{"compound": "WC-type ZrTe", "method": "r2SCAN+rVV10", "compression modulus [GPa]": 104}
{"compound": "Hg2Cd2ZnTe5", "space_group": "I-4m2", "method": "DFT-HSE06", "computed bandgap [eV]": 0.87}
{"compound": "Fe2SiO4", "space_group": "R3m", "experimental value": "Fe2SiO4 (fayalite, Pnma): ordered moment 4 μB (for Fe, 10 K, M2 site, neutron diffraction)", "method": "DFT-r2SCAN", "max. atomic moment [μ_B]": 3.54, "saturation magnetisation μ_0M_s [T]": 1.36, "ferromagnetic stabilization energy relative to the lowest competing magnetic order [meV per magnetic atom]": 6}
{"compound": "double perovskite Sr2CaUO6", "method": "DD-RSH-CAM with spin-orbit coupling", "computed DD-RSH-CAM minimum direct gap minus fundamental gap [eV]": 0.03}
{"compound": "Mg4In (121)", "space_group": "I4/m, tetragonal", "method": "DFT-r2SCAN", "remark": "on (121), next to Mg", "NH3 dissociation barrier relative to the adsorbed molecule at the r2SCAN level [eV]": 1.49, "dissociative adsorption barrier of gas-phase NH3 (r2SCAN) [eV]": 0.84, "r2SCAN energy of NH3 fragments coadsorbed on neighboring sites [eV]": -1.04, "E_TS for NH3 dissociation in r2SCAN [eV]": 0.842}
{"compound": "TaSi15C16", "space_group": "Cm, monoclinic", "method": "DFT-r2SCAN", "mass density [g/cm³]": 3.89, "formation energy ΔE_cp relative to the most competing phases [meV/atom]": 127, "atomization energy per atom [eV/atom]": 6.44}
{"compound": "CaB2C2", "space_group": "I4/mcm, tetragonal", "method": "DFT-HSE06", "HSE06 conduction-band complexity factor": 2.3, "HSE06 conduction-band effective mass in the light-mass direction [m_e]": 0.51, "largest principal electron effective mass (HSE06) [m_e]": 0.61, "assured n-type complexity factor calculated with the HSE06 hybrid functional": 2.3, "assured m*_DOS,e (HSE06) [m_e]": 1.00, "smallest HSE06 direct gap between the first and second conduction bands near the band edge (up to 5 eV) [eV]": 3.00}
{"compound": "TlZnPO4", "space_group": "P21, monoclinic", "method": "DFT-HSE06", "computed bandgap [eV]": 5.13}
{"compound": "MgIn7Si4F24", "space_group": "P-43m, cubic", "method": "PBE0", "max. atomic moment [μ_B]": 0.45, "saturation magnetisation μ_0M_s [T]": 0.00}
{"compound": "Ca2In2S5", "space_group": "P-3m1", "method": "r2SCAN+rVV10", "shear modulus G [GPa]": 17, "elastic modulus (E) [GPa]": 46}
{"compound": "CeRh6Ge4", "space_group": "P-6m2", "method": "DFT-r2SCAN", "ΔH_f [eV/atom]": -0.78}
{"compound": "La2WN3", "space_group": "Immm", "method": "DFT-r2SCAN", "ΔH_f [eV/atom]": -1.30}
{"compound": "In32SbP31", "space_group": "P-43m, cubic", "system": "no spin", "method": "r2SCAN+rVV10", "computed bandgap [eV]": 0.97}
{"compound": "Y8Sc23RuO48", "space_group": "P2, monoclinic", "method": "DFT-r2SCAN", "ΔH_f [eV/atom]": -3.73}
{"compound": "HfZrIr (001)", "space_group": "Pnma, orthorhombic", "method": "DFT-r2SCAN", "r2SCAN-calculated energy of nondissociative adsorption of H2O [eV]": -1.06}
{"compound": "Aurivillius-phase SrBi2Ta2O9", "space_group": "Cmc21, orthorhombic", "experimental value": "band gap 3.94 eV (photoconductivity)", "method": "DFT-HSE06", "computed lowest direct bandgap [eV]": 3.79}
{"compound": "Sc3Pt4Al7", "space_group": "C2/m, monoclinic", "method": "DFT-r2SCAN", "compression modulus [GPa]": 131}
{"compound": "SnTeS", "space_group": "P21/c", "method": "DD-r2SCANH with spin-orbit coupling", "DD-r²SCANH E_g(min. direct) − E_g(fundamental) [eV]": 0.00}
{"compound": "Bi2AsS2", "space_group": "C2/m, monoclinic", "method": "rev-vdW-DF2", "mass density [g/cm³]": 7.16, "formation energy ΔE_cp relative to the most competing phases [meV/atom]": 22}
{"compound": "Mn3Al", "space_group": "I4/mmm, tetragonal", "method": "DFT-r2SCAN", "max. atomic moment [μ_B]": 3.61, "saturation magnetisation μ_0M_s [T]": 0.44, "magnitude of the spin polarization at the Fermi level [%]": 79}
{"compound": "Bi2SeS2", "space_group": "R3m, rhombohedral", "method": "r2SCAN+D4", "shear modulus G [GPa]": 20, "elastic modulus (E) [GPa]": 49}
{"compound": "Ti6Nb17MoO36", "space_group": "P1, triclinic", "method": "DFT-r2SCAN", "mass density [g/cm³]": 5.39, "formation energy ΔE_cp relative to the most competing phases [meV/atom]": 7, "atomization energy per atom [eV/atom]": 6.85}
{"compound": "Li3ScO3", "space_group": "R-3", "method": "DFT-r2SCAN", "mean atomic volume [Å3/atom]": 9.5}
{"compound": "Sr2Pt7ZnP3", "space_group": "I-4m2", "method": "DFT-r2SCAN", "mean atomic volume [Å3/atom]": 17.3}
{"compound": "CuMg2InSe4", "space_group": "I-42m, tetragonal", "method": "DFT-r2SCAN", "computed bandgap [eV]": 1.11}
{"compound": "Zr3Co8Cu", "space_group": "R-3m, rhombohedral", "method": "DFT-r2SCAN", "remark": "the magnetic order is undecided", "magnetic moment [μ_B/atom]": 0.00}
{"compound": "high-temperature clinoenstatite (MgSiO3)", "system": "(110) face", "method": "the study of adsorption in HSE06+D4 (starting from r2SCAN's structures)", "ΔE_ads(OH) at the HSE06-D4 level [eV]": 1.72}
{"compound": "YFeSi2", "space_group": "P21/m", "system": "(100) surface", "method": "DFT-r2SCAN", "r²SCAN adsorption energy of H [eV]": -0.49, "r²SCAN adsorption energy of N [eV]": -1.16, "E_ads(H) − E_ads(N) (r2SCAN) [eV]": 0.67}
{"compound": "La5Te5S2", "space_group": "C2/m", "system": "(001) surface", "method": "r2SCAN+rVV10", "E_surf [J/m^2]": 0.65}
{"compound": "NaPrO2", "space_group": "I41/amd, tetragonal", "method": "DFT-r2SCAN", "mass density [g/cm³]": 5.13, "formation energy ΔE_cp relative to the most competing phases [meV/atom]": -89}
{"compound": "RbCdBr3", "space_group": "C2/c", "method": "r2SCAN+rVV10", "mean atomic volume [Å3/atom]": 32.2}
{"compound": "Sc4SbS3 (01-18)", "space_group": "R-3m, rhombohedral", "method": "r2SCAN+rVV10", "E_surf [J/m^2]": 0.72}